Computed values

Calculations on Pb2CdSn3S6 (C2/m) with DFT (PBEsol) (remark: doubtful: the gap is so narrow that the bands may be inverted) yield a hole effective mass mh* harmonically averaged over directions of 0.144 m0.